compound; case; method; remark; total ionization cross section at an incident electron energy of 70 eV [Å²]; total ionization cross section at an incident electron energy of 100 eV [Å²]; total ionization cross section at an incident electron energy of 200 eV [Å²]; total ionization cross section at an incident electron energy of 500 eV [Å²]; total ionization cross section at an incident electron energy of 1000 eV [Å²]
gaseous SiMe2(NMe2)2; name: bis(dimethylamino)dimethylsilane; binary-encounter-Bethe (BEB) theory on G0W0 levels//ωB97X-D3(BJ); not checked against measurements; 27.3; 26.4; 20.7; 12.0; 7.22